Simulation summary

DFT (r2SCAN) run on Zr₅Ge₂ (zirconium germanide) (C2/c) finished: magnetic moment per atom = 0.00 μB/atom
DFT (r2SCAN) run on VMo2O6 (P42/mnm) finished: magnetic moment per atom = 0.00 μB/atom
DFT (r2SCAN) run on NdZrSb (neodymium zirconium antimonide) (I4/mmm) (remark: 4f moments left out) finished: magnetic moment per atom = 0.14 μB/atom
DFT (r2SCAN) run on MnCo₃Al₄ intermetallic (R3̄m) (remark: the magnetic order is undecided) finished: magnetic moment per atom = 0.00 μB/atom
rev-vdW-DF2 run on AlSBr (Pmmn) finished: magnetic moment per atom = 0.00 μB/atom
DFT (r2SCAN) run on CsInSe (cesium indium selenide) (Cmcm) finished: magnetic moment per atom = 0.00 μB/atom
HSE06+D3 run on chalcopyrite CuBSe₂ finished: magnetic moment per atom = 0.00 μB/atom
DFT (r2SCAN) run on Sr₁₀Al₄Si₆O (Immm) finished: magnetic moment per atom = 0.00 μB/atom